Simulation summary

We ran PBEsol on r2SCAN+rVV10 geometries on a slab model of the orthorhombic Pca21 ZrO₂ (011) surface (free-standing, 8 cation layers) (polar along c, 1 O removed from each face per 38 Å² cell and 2 F added per O removed, polarity labels refer to the as-cut slab) (remark: not checked against measurements; the film left that phase as it relaxed, and what it became depends on the search; rough, as the bare film leaves this phase) and found that its substitution energy per O replaced with 2 F, relative to the clean slab, with HF as reactant and H₂O as by-product (negative if exothermic) is -1.924 eV. When scission of the bond to H in gaseous CH₂FCH=CH₂ yielding CH₂FCCH₂ (parent molecule: 3-fluoropropene) is calculated with CCSD(T)//ωB97X-D3(BJ) (remark: not checked against measurements), the bond strength (BDE, 0 K) is 4.65 eV. When a surface O atom (bonded to H and Al, and to Si of the adsorbate; donating an H bond to O; 0.3 Å above the adsorbate-free surface's top heavy atom) beside intact adsorbed SiCl2 on hydroxylated α-Al₂O₃ (0001) facet with bridge-bonded OH at a surface concentration of 15.3/nm² (areal coverage of 0.73 per square nanometer) is calculated with r2SCAN ΔSCF on r2SCAN+rVV10 geometries (remark: its lab check passed, but had no case like this), the O 1s BE (vs. E_vac of the adsorbate-free surface, one-point calibration to experiment) is 536.57 eV, the ΔEB(O 1s) relative to the substrate line is 2.32 eV, the O 1s CLS in the initial-state approximation, relative to the substrate peak is 2.12 eV and the final-state relaxation term in BE(O 1s) − BE(substrate O 1s) is 0.20 eV. When an isolated pair of neutral C and Mn atoms (lowest electronic state found, relative to the separate atoms) is calculated with scalar-relativistic r2SCAN (remark: not checked against measurements), the interatomic potential energy U(r) at r = 1.4 Å is -2.896 eV. We ran rev-vdW-DF2 on one Ta atom replacing one Si atom 2.5 Å under the Si-terminated (112) face of MoSi₂ in its tetragonal form and found that its perpendicular height of tantalum measured from the outermost atoms of the clean surface is -2.38 Å, its displacement Δr of Ta from its nominal lattice site is 0.13 Å, its shortest Ta–Si distance is 2.64 Å, its shortest Ta–Mo distance is 2.65 Å, its partial charge on Ta from Bader analysis is 0.87 e and its maximum host-atom displacement is 0.67 Å. When the Al interstitial (Alᵢ) in silicon-I (charge +2, spin 1/2, about Td symmetry, nucleus: Si with 4 Si at 2.35 to 2.36 Å, 8.18 Å from the atom with the most spin, mean of 12 alike) is calculated with r2SCAN on HSE06 geometries, the spin-up minus spin-down electron count in the atom's Voronoi cell is 0.003 electrons. When B19 WIr [Pmma, no. 51] (structure optimized with r2SCAN, axes chosen so that c > a > b) is calculated with PBEsol, the ballistic conductance per unit area across the (111) plane is 1.04 ×10¹⁵ S/m². When electron-impact dissociative attachment of TaO(NH₂)₃ gas forming Ta(NH₂)₃ and O⁻ is calculated with PBE0-D3(BJ)//ωB97X-D3(BJ) (remark: not checked against measurements), the thermochemical reaction threshold ΔE(0 K) is 6.97 eV. When an O atom (bonded to 3 Ga; 3.08 Å from the defect) at an O vacancy (charge 0; the missing O was bonded to 1 In, 1 Ga and 1 Zn; nearest metals Zn at 1.7 Å, In at 2.0 Å, Ga at 2.6 Å, Zn at 3.2 Å and Ga at 3.6 Å) in amorphous phase of In-Ga-Zn-O with 1:3:2 cation stoichiometry is calculated with LAK on r2SCAN geometries (remark: such values missed their lab check; a learned potential made the glass), the ¹⁷O quadrupolar coupling constant C_Q is 5.16 MHz. We ran r2SCAN on an interstitial O2 molecule in amorphous In-Ga-Zn oxide (In:Ga:Zn = 1:3:6) (charge -2, as a peroxide ion, with O bonded to Zn at 1.99 Å, Zn at 2.20 Å, and O bonded to Ga at 2.02 Å, Ga at 2.07 Å) (remark: a learned potential made the glass) and found that its d(O–O) is 1.481 Å, its highest local vibrational mode frequency of the defect (harmonic, frozen host) is 874 1/cm and its average Bader effective charge of the O in question is -0.72 e. When Ce on Si's site in Si2ON2 [Cmc21] is calculated with G0W0@r2SCAN + r2SCAN relaxation energies (remark: less sure for a partly filled d or f shell; the host's gap may be too narrow; a doubtful quasiparticle; not converged with the cell's size; not checked against measurements), the (0/1-) thermodynamic transition level above the valence band edge is 3.86 eV. When yttrium and titanium co-doped monoclinic ZrO₂ (P21/c) on 12.5% and 6.25% of cation sites respectively, with 3.12% of O sites vacant for charge compensation (relaxed lattice parameters and positions (zero stress), one Zr₂₆Y₄Ti₂O₆₂ SQS, no configurational averaging) is calculated with HSE06 (remark: not checked against measurements), the orientationally averaged ε∞ is 4.39. When the gas-phase ion-pair formation e⁻ + Nb(NtBu)H3 → NbH3⁻ + NtBu⁺ (rearranged) + e⁻ is calculated with B2GP-PLYP-D3(BJ)//ωB97X-D3(BJ) (remark: not checked against measurements; the double hybrid and the other functionals disagree), the thermochemical reaction threshold ΔE(0 K) is 11.13 eV. When one K atom on suspended single-layer 1H-MoS₂ with a vacancy cluster of one Mo plus three nearest-neighbour S atoms, cut from the top face is calculated with RPBE on r2SCAN+rVV10 geometries (remark: the same calculation in r2SCAN+rVV10 missed its lab check), the adsorption energy at the most stable site, relative to the isolated atom (positive = bound) is 2.36 eV, the transition-state energy relative to the isolated atom, for passage through the sheet is 1.21 eV, the lowest-energy-site energy with respect to an adatom on the pristine monolayer is -1.14 eV and the transition-state energy of through-layer migration, adatom on the pristine layer as reference is 2.43 eV. When Bi on S's site in 2H-WS2 [P63/mmc] is calculated with r2SCAN+rVV10 with HSE06 band edges (remark: this method missed its lab check on levels), the zero-phonon transition energy for electron capture by the q = 0 defect is 1.28 eV, the lattice relaxation energy for electron capture by the 0 charge state is 0.08 eV and the FWHM at 300 K of the luminescence from electron capture by a centre of charge 0 is 0.15 eV. When Si on Hf's site next to a vacancy of O in HfZrO4 [Pc] (polar orthorhombic phase, Hf and Zr in alternate (001) planes, charge +2, on the O site with 2 Hf at 2.04 to 2.14 Å and 1 Zr at 2.17 Å, atom: Hf with 6 O at 2.05 to 2.17 Å, 2.3 Å from the defect) is calculated with r2SCAN, the ground-state q_Bader(Hf) is 2.61 e and the Δq_Bader(Hf) relative to the pristine bulk is -0.05 e. When (Sr, H) co-doped anatase TiO₂ (1 Sr_Ti + 2 H_i in 16 f.u.) (lowest-energy configuration found, relaxed to zero stress, space group C2, parent anatase axes with a ≤ b, single domain at 0 K and constant strain) is calculated with LDA (remark: the same calculation in r2SCAN+rVV10 missed its lab check), the lowest eigenvalue of ε(0) is 25.2, the median eigenvalue of the static permittivity tensor εs is 38.3 and the largest principal component of the total (electronic + ionic) static dielectric tensor is 40.7. When the etch step (*O)SiF3 + COF2(g) → *OCOF + SiF4(g) (COF2 breaking the last Si-O back bond; once the site has reacted with 2 HF) on α-cristobalite SiO₂(101) slab terminated by 4.9 single Si–OH groups per nm² of surface (1.63 nm² slab model) is calculated with RPBE//r2SCAN+rVV10 (remark: r2SCAN+rVV10 missed its lab check on barriers), the activation energy from the adsorbed state is 3.62 eV, the transition-state energy relative to the separated reactants is 3.71 eV, the Ea,rev (from adsorbed products) is 3.78 eV and the largest forward energy span between any two states of the reaction profile, including desorption is 3.71 eV. When an In atom (neighbours O at 2.08, 2.10, 2.17, 2.18 and 2.29 Å; nearest metal In at 3.20 Å; 2.25 Å from the defect) at an O vacancy (charge +1; the missing O was bonded to 3 In and 1 Ga; nearest metals Ga at 1.8 Å, In at 2.3 Å, In at 2.6 Å, In at 2.7 Å and In at 3.7 Å) in amorphous phase of In-Ga-Zn-O with 3:2:1 cation stoichiometry is calculated with r2SCAN (remark: a learned potential made the glass; this form is never the stable one in HSE06), the s-orbital spin population in the atom's PAW sphere is 0.019 electrons, the l = 1 projected spin population in the atom's PAW augmentation sphere is 0.014 electrons and the on-site d spin population (PAW sphere) is 0.006 electrons. We ran r2SCAN on an O atom (bonded to 1 In and 3 Ga; 2.94 Å from the defect) at interstitial H (charge -1; as H on metal; nearest metals Zn at 1.6 Å, In at 1.9 Å, Zn at 2.9 Å, In at 3.1 Å and Ga at 3.2 Å) in amorphous InGaZnO₄ quenched at 270 K/ps (remark: not checked against measurements; a learned potential made the glass; usually not the lowest form at this charge; without the cell's charged background, about 0.2 eV higher per unit of positive charge; with the core hole its sign may differ) and found that its O 1s XPS binding energy shift (initial-state approximation) referenced to the mean of all O sites in the defect-free film is -0.04 eV and its initial-state O 1s core-level shift (CLS) from the same atom's binding energy in the pristine structure is -0.01 eV. When ZnCl* → Zn* + Cl* on Ru(0001) is calculated with RPBE//rev-vdW-DF2 (remark: this method puts whole depositions too far uphill), the reaction energy E_rxn, non-interacting separate adsorbates is -0.12 eV. When the etch step SF4(g) → F (on 1 Ti) + SF3 (on 1 O) (SF4 breaking its S-F bond) on bare anatase TiO2(101) (1.16 nm² cell) is calculated with HSE06-D3(BJ)//r2SCAN+rVV10, the calculated E_gap (thin slab, incl. surface states, before reaction) is 4.04 eV, the energy of the highest occupied state of the initial slab, referenced to vacuum is -8.58 eV, the E_LUMO − E_vac of the slab before reaction is -4.54 eV and the calculated thin-slab energy gap with the products still on the surface, taking surface states into account is 4.03 eV. We ran r2SCAN+rVV10 on a vacuum-separated HfO₂ (101) slab containing 5 cation planes and constructed from the tetragonal structure (space group P42/nmc) (indexed with a = 3.6 Å, b = 3.6 Å, c = 5.2 Å, coverage of 4 HF per 45 Å² on each surface) (remark: not checked against measurements; it may have no barrier to the lower form; sensitive to the arrangement of H; only metastable) and found that its cation interlayer relaxation Δd_1,2 vs. bulk (counted from the higher-E_vac surface) is 1.7 %, its cation interlayer relaxation Δd_2,3 vs. bulk (counted from the higher-E_vac surface) is 0.9 %, its cation interlayer relaxation Δd_3,4 vs. bulk (counted from the higher-E_vac surface) is 1.0 % and its cation interlayer relaxation Δd_4,5 vs. bulk (counted from the higher-E_vac surface) is 1.7 %. We ran PBEsol on perovskite SrTiO3 with 1 Zr for Ti in 4 formula units ((001) film at +3% biaxial strain, space group P1, pseudocubic axes a ≤ b, single domain at 0 K and fixed strain) (remark: the same calculation in r2SCAN+rVV10 missed its lab check; a very soft mode makes the permittivity uncertain normal to the film; for one orientation of the dopants; the cell is polar, so this may be a frozen ferroelectric's response; omits the quantum motion that keeps real SrTiO3 non-polar) and found that its average static dielectric constant is 76.5, its total (electronic + ionic) out-of-plane dielectric constant is 124, its static κ along the a axis is 51.4, its static εr along b is 54.3 and its static dielectric tensor component εcc is 124. We ran RPBE on rescaled r2SCAN geometries on the C interstitial (Cᵢ) in copper (Cu) [Fm-3m, no. 225] (CH₄ and H₂ partial pressures of 1 bar each, compound formation neglected) (remark: the same calculation in r2SCAN missed its lab check on heats of solution) and found that its log10 of the carbon solubility (atoms per host atom) at 100 °C is -43.6, its log10 of the carbon solubility (atoms per host atom) at 400 °C is -21.9 and its log10 of the carbon solubility (atoms per host atom) at 800 °C is -11.5. We ran r2SCAN on substitutional In on the B site (In_B) in cubic boron arsenide [F-43m, no. 216] and found that its indium Bader net charge at a total defect charge of 0 is 0.68 e. When aqueous Y-O scission with HF₂⁻ as the etching species (Y(OH)F(H₂O)-OY(OH)₂(H₂O) cluster for Y₂O₃) (3 additional explicit H₂O, etchant at 1 mol L⁻¹, path starting with binding of the new group at the metal center) is calculated with r2SCAN-D4/SMD//B3LYP-D4 (remark: this method missed its lab check; includes the metal's uptake of water; the metal may hold too few waters; forms with a further bridge, which can be much lower, were left out), the Gibbs free energy of the reactant complex relative to the separated reactants at 25 °C is -94.0 kJ/mol, the ΔG‡(TS1) vs. separated reactants (Y–F formation, 25 °C) is -75.9 kJ/mol, the G(first intermediate) − G(separated reactants) at 25 °C (intermediate with the bond intact and a new non-water group on the metal) is -121.2 kJ/mol, the ΔG‡(TS2) with respect to the separated reactants for Y–F bond formation at 25 °C is -87.7 kJ/mol, the Gibbs energy of the 2nd intermediate with respect to the infinitely separated reactants at 25 °C (bond retained, new group other than water coordinated to the metal) is -133.3 kJ/mol and the Gibbs free energy of the product complex relative to the separated reactants at 25 °C is -103.5 kJ/mol. When the elementary step CH₃CH₂CH₂CH₂* + * → CH₃CH₂CH₂CH* + H* on C54-TiSi₂(111) with Si termination is calculated with harmonic transition-state theory on RPBE//rev-vdW-DF2, the log₁₀ of the forward rate constant kf (s⁻¹) at 200 °C is 4.5, the log₁₀ of the forward rate constant kf (s⁻¹) at 300 °C is 6.0, the log₁₀ of the forward rate constant kf (s⁻¹) at 400 °C is 7.0 and the log10 of the site-normalized backward rate constant in s⁻¹ at unit coverages, 300 °C is 11.4. When the step in which adsorbed N₂H₄ and adsorbed O react to give adsorbed NH₂NH and adsorbed OH on Mo(110) is calculated with rev-vdW-DF2 (remark: this method missed its lab check; the barrier may be too low, as DFT didn't follow the whole path), the ETS − EIS, with the reactants adsorbed separately as the initial state is 0.69 eV. We ran HISS on H_i in a-In-Ga-Zn-O (In:Ga:Zn = 5:1:6) (162-atom model no. 3, EF = E_CBM, chemical potential from ½H₂) (remark: a learned potential made the glass; not checked against measurements) and found that its defect formation energy at the lowest-energy site, q = +1 is -1.01 eV and its energy of formation at the most favourable site (charge -1, only the hydride included at -1) is 0.60 eV. We ran HSE06 on Ge on W's site in free-standing monolayer 2H-WSe2 (remark: such sites, shapes and spins missed their lab check) and found that its Bader partial charge on the Ge atom, cell charge -1 is 1.04 e, its total magnetic moment (spin only) in charge state -2 is 0.0 Bohr magnetons, its d(Ge–Se) to the nearest neighbour at q = -2 is 2.54 Å and its Bader partial charge on the Ge atom, cell charge -2 is 1.08 e. We ran r2SCAN+rVV10 on InEt3 adsorbed on bare wurtzite ZnO(10-10) (molecular adsorbate, areal density 0.75 nm⁻²) (remark: partly dissociated, with a bond stretched by over 18%; at best metastable, as a reacted form is lower in r2SCAN+rVV10) and found that its net Bader charge of the adsorbate is 0.22 e and its shift in the local vacuum level above the surface upon adsorption is -0.65 eV.